DFT results

With SevenNet-0 (machine-learned potential), we obtain for a substitutional Au impurity at the Cu site (Au_Cu) in Pb3CuZr5 in #193 (1 in 4) a ΔE_sub of -0.56 eV.
With GGA-PBE, we obtain for the (10-10) InTl surface in #166 (5.0 Å film) an electron work function of 3.86 eV.
Calculations on Cd2SeS in P-4m2 with PBE+D4 yield a hole effective mass m_h* harmonically averaged over directions of 0.209 m₀, a G_H of 14.71 GPa, a Hill-averaged Young's modulus of 40.40 GPa, a mixing enthalpy with respect to F-43m CdSe and F-43m CdS of 5.744 meV per atom, a Poisson's ratio from the Hill-averaged bulk and shear moduli of 0.373 and a longitudinal sound velocity v_l (polycrystalline) of 3.769 km/s.
With r2SCAN meta-GGA, we obtain for a (100) film of TaW (about 8 Å thick) an electron work function of 3.99 eV.
Calculations on Se2S in C2 with DFT-LDA (remark: doubtful: the cell and its end members may not have kept one structure) yield a ΔH_mix from the P3221 end members Se and S of 22.21 meV per atom.
With GGA-PBE, we obtain for C14 Co2Ta a cell parameter a of 4.765 angstrom, a lattice parameter c of 7.742 angstrom, a density ρ of 13.04 g cm⁻³, a mean nearest-neighbor separation of 2.503 angstrom and a shortest interatomic contact of 2.358 angstrom. Experiment gives it a = 4.797, c = 7.827 Å (α, MgZn2 type, X-ray diffraction). Experiment gives Co2Ta (α, MgZn2 type, P63/mmc) a density of 12.73 g/cm³ (X-ray density, X-ray diffraction).
With GGA-PBEsol, we obtain for a substitutional P impurity at the As site (P_As) (next to 2 Al and 2 In) in AlIn2As3 in #119 (1 in 15) a ΔE_sub of -0.09 eV.
Calculations on a neutral Se-site vacancy (V_Se) in TeSe in #154 (24-atom cell, Se-rich) with GGA-PBEsol (remark: doubtful: it includes the strain energy of another functional's geometry) yield a formation energy of 0.83 eV.
With GGA-PBEsol, we obtain for the (001) zirconium diarsenide surface in #62 (18.0 Å film) (remark: doubtful) an electronic density of states near the Fermi level (within about 0.2 eV) of 0.111 states/eV per atom.
Calculations on Sn2Ge6Se7S in #8 with rev-vdW-DF2 yield an electron effective mass m* of 0.22 m₀.
Calculations on the (11-20) ordered GaP0.2As0.8 surface in #160 (7.9 Å film) with LAK yield a valence band maximum below the vacuum level of 5.34 eV.
Calculations on the (11-20) Ge2Sn surface in #164 (6.3 Å film, hydrogen-capped) with PET-OMAD-S (machine-learned potential) yield an excess energy per unit surface area vs. the bulk and free H2 molecules of 0.354 J/m2.
Calculations on FeCoB2 in Pmn21 with GGA-PBE yield an average volume per atom of 7.8 Å3/atom.
Calculations on the (010) InLa6Mg surface in #8 (7.5 Å film) with PET-OMAD-S (machine-learned potential) yield an E_surf of 0.71 J/m2.
Calculations on a nanosheet of lithium tetrachlorogallate in #12 (3 layers) with PET-OMAD-S+D3(BJ) (machine-learned potential) yield an energy of cleavage of 0.29 J/m2.
With GGA-PBEsol, we obtain for the (100) ordered PtGe0.5Si0.5 surface in #31 (7.3 Å film) an electron work function of 4.70 eV.
Calculations on the (010) ordered Sb2Se1.5Te1.5 surface in #12 (4.1 Å film) with r2SCAN meta-GGA yield a conduction band minimum below the vacuum level of 3.64 eV.
Calculations on a nanosheet of GeSSe in #10 (3 layers) with PBE+D3 (remark: doubtful) yield an electronic density of states near the Fermi level (within about 0.2 eV) of 0.107 states/eV per atom.
With rev-vdW-DF2, we obtain for a nanosheet of PtSnSe4 in #10 (1 layer) a conduction band minimum below the vacuum level of 4.87 eV.
With DFT-LDA, we obtain for the (10-10) surface of RbFeMo2O8 in P-3m1 (9.7 Å film) a valence band maximum below the vacuum level of 5.30 eV.
With GGA-PBEsol, we obtain for ordered Sc0.5In0.5N in #123 an elastic stiffness constant C33 of 311.8 GPa, an elastic stiffness constant C44 of 130.3 GPa, a Poisson's ratio from the Hill-averaged bulk and shear moduli of 0.242, a longitudinal sound velocity v_l (polycrystalline) of 7.369 km/s, an isotropic aggregate V_S of 4.297 km/s and a Debye temperature derived from elastic moduli of 622.1 K.
Calculations on the (111) surface of Mg3P2 in Pn-3m (10.4 Å film) with r2SCAN meta-GGA yield a conduction band minimum below the vacuum level of 2.54 eV.
Calculations on Y substituting for Sr in Sr2ZnN2 in I4/mmm (1 in 10) with GGA-PBE (remark: doubtful: it includes the strain energy of another functional's geometry) yield a ΔE_sub of -1.05 eV.
With PET-OMAD-S+D3(BJ) (machine-learned potential), we obtain for CuAlAsI in I212121 a compression modulus of 56 GPa.